the gas-phase dissociative ionization e⁻ + CoOI2 → CoOI⁺ (rearranged) + I + 2 e⁻ | B2GP-PLYP-D3(BJ)//ωB97X-D3(BJ) (remark: not checked against measurements; includes a large, rough spin-orbit shift; a ground state's spin is unsure) | thermochemical onset at 0 K 10.49 eV
the gas-phase dissociative electron attachment e⁻ + TaEtCl4 → TaCl4 + C2H5⁻ | PBE0-D3(BJ)//ωB97X-D3(BJ) (remark: not checked against measurements) | thermochemical onset at 0 K 2.56 eV
the gas-phase dissociative electron attachment e⁻ + Sc(OMe)2 → Sc(OMe)⁻ + OCH3 | ωB97M-V//ωB97X-D3(BJ) (remark: not checked against measurements) | thermochemical onset at 0 K 4.05 eV
dissociative electron capture by gaseous FeCl2(CO)2 to give FeCl(CO)2 + Cl⁻ | ωB97M-V//ωB97X-D3(BJ) (remark: not checked against measurements; a ground state's spin is unsure) | thermochemical onset at 0 K -0.11 eV
the gas-phase dissociative electron attachment e⁻ + FeCl3 → FeCl2⁻ + Cl | B2GP-PLYP-D3(BJ)//ωB97X-D3(BJ) (remark: not checked against measurements; spin-contaminated) | thermochemical onset at 0 K 0.23 eV
dissociative electron capture by gaseous WF2Cl2 to give WFCl2 + F⁻ | ωB97M-V//ωB97X-D3(BJ) (remark: not checked against measurements) | thermochemical onset at 0 K 1.69 eV
the gas-phase dissociative ionization e⁻ + InO(OH) → In(OH) + O⁺ + 2 e⁻ | CCSD(T)//ωB97X-D3(BJ) (remark: not checked against measurements) | thermochemical onset at 0 K 15.89 eV
the gas-phase dissociative electron attachment e⁻ + PO2Br → PO2 + Br⁻ | CCSD(T)//ωB97X-D3(BJ) (remark: not checked against measurements) | thermochemical onset at 0 K -0.48 eV
the gas-phase dissociative electron attachment e⁻ + ZnMe(SiCl3) → ZnMe⁻ + SiCl3 | r2SCAN-D4//ωB97X-D3(BJ) (remark: not checked against measurements) | thermochemical onset at 0 K 2.17 eV
gas-phase reaction e + CHClI2 → CHI2 + Cl⁺ + 2e | CCSD(T)//ωB97X-D3(BJ) | thermochemical onset at 0 K 15.97 eV
gas-phase dissociative ionization e⁻ + W(vinyl)F5 → WF5 + C2H3⁺ + 2 e⁻ | PBE0-D3(BJ)//ωB97X-D3(BJ) (remark: not checked against measurements) | thermochemical onset at 0 K 11.08 eV
gas-phase ion-pair formation e⁻ + GeH2(NH2) → GeH2⁺ (as loosely held pieces) + NH2⁻ + e⁻ | B2GP-PLYP-D3(BJ)//ωB97X-D3(BJ) (remark: not checked against measurements) | thermochemical onset at 0 K 10.67 eV